* hexagonal ordered ScTe0.5S0.5 (space group P63/mmc, hexagonal), (11-20)-oriented surface, 3.8 Å slab: HISS density of states within about 0.4 eV of the Fermi level 0.516 states/eV per atom
* rhombohedral GaGeSe (space group R-3m, rhombohedral): PET-OMat-S+D3(BJ) (machine-learned potential) shear modulus (Hill average) 21.78 GPa, Young's modulus (Hill average) 54.74 GPa, elastic constant C11 98.37 GPa, elastic constant C12 29.49 GPa, elastic constant C13 13.03 GPa, elastic constant C33 51.91 GPa